SCAN predicts that neutral antisite indium on the gallium sublattice (InGa) (site 1 of 3) in Al2Ga3InAs6 (Pm) (48 atoms per supercell, pure elements as reference) (remark: doubtful: it includes the strain energy of another functional's geometry) has a defect formation enthalpy ΔHf of 0.08 eV.